Simulation summary

Q: What does GGA-PBEsol give for MnAsO3 in R3m, rhombohedral?
A: The unit-cell edge length a is 5.469 Å, the lattice parameter c is 7.234 Å, the density is 4.728 g cm⁻³, the mean nearest-neighbour distance is 1.873 Å and the minimum nearest-neighbour distance is 1.857 Å.

Task: estimate the PW91 result for SrCd2P2(0001) in P-3m1, trigonal (14.6 Å thin film).
Answer: EA 3.41 eV